rev-vdW-DF2 gives the band of the bend of OH bonded to Si (mixed with the Si-O stretch of OH bonded to Si; motion of the slab's own bonds; the 2nd highest in wavenumber of 3 such; one mode per cell) at the reacting site before the step Hf-O-H* + HfCl4 → Hf-O-HfCl3* + HCl (earlier: HfCl4 binds at O-H and loses Cl as HCl, then H2O replaces the grafted group's Cl with OH, releasing HCl (three times)) on α-cristobalite SiO2(101) surface with 4.9 single silanol groups per nm² (cell area 1.6 nm²) (remark: not checked against measurements) an IR intensity per cell with the field normal to the surface of 3.1 km/mol.